| Formula | Case | Theory | Remark | ¹⁷O quadrupolar coupling constant C_Q [MHz] |
|---|---|---|---|---|
| a-InGaZnO<sub>4</sub> obtained at a quenching rate of 3 K ps⁻¹ | O atom (bonded to 2 In and 1 Ga at 1.84 to 2.17 Å), melt-quench model no. 1, without defects | LAK on r²SCAN geometries | such values missed their lab check; a learned potential made the glass | 4.86 |